Calculated properties

At the vdW-DF-cx level, K2Be2PAs (P-6m2) shows a computed smallest valence-to-conduction band gap at the same k-point of 1.106 eV.
At the DFT-LDA level, Al2BiSbO8 (Cmmm) shows a heat of formation of -2.2 eV atom⁻¹.